Calculated properties

DFT (r2SCAN) gives interstitial O impurity at an asymmetric Σ27 grain boundary in fcc Rh, (1 $\bar{4}$ 1)/($\bar{1}$1 $\bar{4}$ 5), misorientation 35.4° (MLFF-screened site, rank 1 out of 146 counting from the most stable, areal solute concentration 1.09 atoms/nm²) (remark: not checked against measurements) an E$_{seg}$ relative to the most stable site in bulk Rh (negative if bound) of -2.08 eV.